Computed values

| crystal | space group | case | theory | remark | result |
|---|---|---|---|---|---|
| CsRb2Au3Sb2 | R-3m, #166 | - | GGA-PBEsol | - | directionally averaged hole effective mass (harmonic mean) 0.413 mₑ; isotropic shear modulus μ (Hill approximation) 9.36 GPa; VRH Young's modulus 24.25 GPa; elastic stiffness coefficient c11 29.71 GPa; elastic stiffness coefficient c12 11.14 GPa; elastic stiffness coefficient c13 14.71 GPa |
| CsMnBiCl6 | P312, #149 | - | r2SCAN+rVV10 | doubtful | directionally averaged hole effective mass (harmonic mean) 5.176 mₑ |
| Cd4IBr7 | Pm, #6 | - | rVV10 | doubtful: it relaxed to a cell whose proportions differ from the given one's by over 8% | directionally averaged hole effective mass (harmonic mean) 0.808 mₑ; isotropic shear modulus μ (Hill approximation) 9.52 GPa; VRH Young's modulus 24.96 GPa; frequency of the highest optical mode at Γ in the computed cell 169.5 cm-1; mixing energy relative to CdBr2 and CdI2 in the R-3m structure 4.562 meV/atom; Poisson's ratio (Hill) 0.311 |
| ScSbSe2Te | Cm | sheet, 2 layers | rVV10 | doubtful: the gap is so narrow that the bands may be inverted | directionally averaged hole effective mass (harmonic mean) 0.911 mₑ |
| SiGeS4 | I41/a | - | r2SCAN+D3(BJ) | doubtful | directionally averaged hole effective mass (harmonic mean) 0.940 mₑ; Poisson's ratio (Hill) 0.250 |
| WMo3Se4Te4 | Cm | sheet, 2 layers | r2SCAN+D3(BJ)-ATM | doubtful | directionally averaged hole effective mass (harmonic mean) 1.815 mₑ |
| Sb2WO6 | C2/m, #12 | - | GGA-PBEsol | - | directionally averaged hole effective mass (harmonic mean) 2.563 mₑ |
| Co3RhTe4Br4 | R3m, #160 | - | HSE | - | directionally averaged hole effective mass (harmonic mean) 0.797 mₑ |
| HgSbTeI | Cm, #8 | - | revTPSS | - | directionally averaged hole effective mass (harmonic mean) 0.392 mₑ |
| MgZnPb6S6Se2 | Imm2 | - | HSEsol | - | directionally averaged hole effective mass (harmonic mean) 0.143 mₑ |
| PbSn3S4 | Pm | - | GLLB-SC | - | directionally averaged hole effective mass (harmonic mean) 0.213 mₑ |
| LuMoN3 | R3c, #161 | - | vdW-DF-cx | doubtful | directionally averaged hole effective mass (harmonic mean) 1.744 mₑ |
| spinel magnesium scandium selenide | - | - | mBJ | - | directionally averaged hole effective mass (harmonic mean) 0.557 mₑ |
| Rb2K2Zn2SiGe | Amm2, #38 | - | HSE | - | directionally averaged hole effective mass (harmonic mean) 1.036 mₑ; mixing energy relative to RbKZnGe and RbKZnSi in the Amm2 structure -0.033 meV/atom |
| Cs2PbF2Cl2 | I4/mmm | - | r²SCAN | - | directionally averaged hole effective mass (harmonic mean) 0.726 mₑ |
| Ba3CaTe2Se2 | Cmmm | - | HLE17 | - | directionally averaged hole effective mass (harmonic mean) 0.553 mₑ |
| Sr2SbBr | I4_1/amd, #141 | - | vdW-DF2 | - | directionally averaged hole effective mass (harmonic mean) 0.489 mₑ; isotropic shear modulus μ (Hill approximation) 16.77 GPa; VRH Young's modulus 42.04 GPa; elastic stiffness coefficient c11 73.11 GPa; elastic stiffness coefficient c12 13.41 GPa; elastic stiffness coefficient c13 12.15 GPa |
| ZrSnSiGeO8 | I-4m2, #119 | - | GGA-PBEsol | - | directionally averaged hole effective mass (harmonic mean) 2.428 mₑ; isotropic shear modulus μ (Hill approximation) 86.50 GPa; VRH Young's modulus 226.3 GPa; elastic stiffness coefficient c11 342.7 GPa; elastic stiffness coefficient c12 61.56 GPa; elastic stiffness coefficient c13 139.4 GPa |
| TlIn3Sc4O8 | Pm, #6 | - | r²SCAN | doubtful | directionally averaged hole effective mass (harmonic mean) 0.980 mₑ |
| Y2Ga4ScAlN8 | Amm2, #38 | - | WC | - | directionally averaged hole effective mass (harmonic mean) 2.079 mₑ |
| BiSbV2O8 | I-4, #82 | - | GGA-PBEsol | - | directionally averaged hole effective mass (harmonic mean) 1.171 mₑ; frequency of the highest optical mode at Γ in the computed cell 791.5 cm-1 |
| cesium dibromoiodide | R-3m, #166 | - | GGA-PBEsol | - | directionally averaged hole effective mass (harmonic mean) 1.263 mₑ; isotropic shear modulus μ (Hill approximation) 5.28 GPa; VRH Young's modulus 13.56 GPa; elastic stiffness coefficient c11 19.34 GPa; elastic stiffness coefficient c12 8.07 GPa |
| Mg2SnSiAs4 | I-4 | - | GLLB-SC | - | directionally averaged hole effective mass (harmonic mean) 0.368 mₑ |
| Mg2NiBr6 | C2/m, #12 | freestanding sheet, 1-layer | r2SCAN+D3(BJ) | - | directionally averaged hole effective mass (harmonic mean) 0.867 mₑ; largest single-site spin moment (m_max) 1.553 Bohr magnetons |
| aluminum niobate | C2/c, #15 | - | MS2 | - | directionally averaged hole effective mass (harmonic mean) 1.120 mₑ |
| Na2BeGeSe4 | I-4, #82 | - | HSE | - | directionally averaged hole effective mass (harmonic mean) 0.517 mₑ |
| Ba2Sr4TiO8 | I4/mmm | - | r²SCAN | doubtful | directionally averaged hole effective mass (harmonic mean) 0.953 mₑ |
| Hf4SnS10 | C2/m, #12 | - | r2SCAN+D3(BJ) | - | directionally averaged hole effective mass (harmonic mean) 0.836 mₑ |
| Al5AsP3Sb | Cm, #8 | - | mTASK | - | directionally averaged hole effective mass (harmonic mean) 0.351 mₑ |
| P4Se3S3 | P21 | - | r2SCAN+D3(BJ) | doubtful | directionally averaged hole effective mass (harmonic mean) 1.580 mₑ |
| Sc4Cu3AgO8 | Imm2, #44 | - | GGA-PBEsol | doubtful | directionally averaged hole effective mass (harmonic mean) 6.269 mₑ |
| Sr2CaPbSe4 | P2/m, #10 | - | GGA-PBEsol | - | directionally averaged hole effective mass (harmonic mean) 0.608 mₑ; isotropic shear modulus μ (Hill approximation) 29.03 GPa; VRH Young's modulus 72.71 GPa; Poisson's ratio (Hill) 0.252; longitudinal acoustic velocity (polycrystalline average) 4.037 km s⁻¹; S-wave velocity of the polycrystalline material 2.324 km s⁻¹ |